Calculated properties

KTlO2 in R-3m, interstitial K by r2SCAN with HSE06 band edges -> transition level ε(0/1+) measured from the VBM 2.05 eV, donor ionization energy (0/1+) 0.03 eV
Ti2VIn in P4/mmm by r2SCAN meta-GGA -> single-crystal elastic constant C11 155 GPa, single-crystal elastic constant C12 99.5 GPa
PtIrO4 in I41md by r2SCAN meta-GGA -> electric field gradient (EFG) V<sub>zz</sub> at iridium nuclei 21.3 ×10²¹ V/m², EFG asymmetry parameter η at the Ir site 0.70, Ir quadrupolar coupling constant C<sub>Q</sub> (absolute value) 421 MHz, max. NQR freq. (Ir) 227 MHz
ZrOsP in Pnma by r2SCAN meta-GGA -> electric field gradient (EFG) V<sub>zz</sub> at osmium nuclei 7.48 ×10²¹ V/m², EFG asymmetry parameter η at the Os site 0.16
KNaAl<sub>2</sub>O(AsO<sub>4</sub>)<sub>2</sub> in Pnma, evaluated at temperature T = 300 K by r2SCAN meta-GGA -> c-axis κ<sub>ph</sub> within one 100 nm crystallite 0.66 W/m-K
CoRh<sub>2</sub>Ir in I4/mmm by r2SCAN with spin–orbit coupling -> Co orbital magnetic moment (spin quantization axis along [014]) 0.068 Bohr magnetons, Rh orbital magnetic moment (spin quantization axis along [014]) 0.006 Bohr magnetons
CuAu-type copper indium diselenide, valence-band holes by HSE06 with spin–orbit coupling -> peak thermoelectric power factor per relaxation time at 300 K for a thermopower magnitude of 100 μV/K or more 6.6 ×10¹⁰ W/(m K² s)
La<sub>2</sub>AuGa<sub>12</sub> in P4/nbm, 197Au nuclear gamma resonance (NGR) spectrum by r2SCAN meta-GGA -> quadrupolar splitting for Au 0.69 mm/s, electric field gradient (EFG) V<sub>zz</sub> at gold nuclei 6.48 ×10²¹ V/m², EFG asymmetry parameter η at the Au site 0.00
Ba(N3)Cl in P21/m, at 300 K by r2SCAN meta-GGA -> cutoff frequency for 90% of the phonon heat transport 126 cm-1
Co<sub>5</sub>Al in Cmmm by r2SCAN meta-GGA -> CIELAB b* 4, C* value in CIELAB color space 4
chalcopyrite copper aluminum ditelluride, vanadium on the Cu site by r2SCAN+rVV10 with HSE06 band edges -> number of unpaired electrons in the +2 charge state 2, number of unpaired electrons in the +1 charge state 3, number of unpaired electrons in the 0 charge state 4, number of unpaired electrons in the -1 charge state 5
Fe3Al2 in Fdd2 by r2SCAN with spin–orbit coupling -> orbital magnetic moment of aluminum with spins along the a axis -0.002 Bohr magnetons, Al orbital moment for magnetization along the c axis -0.003 Bohr magnetons
Rb3CuF7 in P4/mbm by r2SCAN meta-GGA -> transport spin polarization P<sub>t</sub> -92 %
DyIr2B2 (dysprosium iridium boride) in Fddd by r2SCAN meta-GGA -> electric field gradient (EFG) V<sub>zz</sub> at iridium nuclei 25.0 ×10²¹ V/m², EFG asymmetry parameter η at the Ir site 0.04, Ir quadrupolar coupling constant C<sub>Q</sub> (absolute value) 492 MHz, max. NQR freq. (Ir) 246 MHz
Ag<sub>2</sub>GaBO<sub>4</sub> in I-4, point defect Mg<sub>Ga</sub>, in equilibrium with the competing phases the host would decompose into by r2SCAN with HSE06 band edges (remark: further charges may be stable) -> midgap formation energy 0.62 eV
Ga(010)/ML MoS<sub>2</sub> contact by r2SCAN+rVV10 -> shift of the vacuum level caused by the 2D overlayer 0.078 eV